Simulation summary

* YBi12O20 (1 1 1) surface in I23, O (out of Bi3O7) termination above 3 O and, on the other side, Bi3O6 (out of Bi3O7) termination above 3 O: r²SCAN mean tensile surface stress averaged over directions 0.0 N/m